First-principles data

| Formula | Symmetry | Functional | Result |
|---|---|---|---|
| YAlTiO5 | #55 | DFT (r2SCAN) | electron mass (along c) 1.2 m_e; electron mass (along b) 2.1 m_e; electron mass (along a) 4.1 m_e |
| Na2TlCrCl8 | #10 | r2SCAN+U+rVV10 | electron mass (along b) 0.48 m_e; electron mass (along [101]) 0.53 m_e; electron mass (at 2° from [10−1]) 5.4 m_e |